Calculated properties

## rhombohedral GdOF, temp. 600 K
DFT (r2SCAN) results
3rd-order/2nd-order force ratio in percent for thermal displacements with classical statistics: 21
percentage contribution of four-phonon processes to the scattering of heat-carrying phonons: 9
percent of lattice heat conduction due to interband phonon tunneling: 12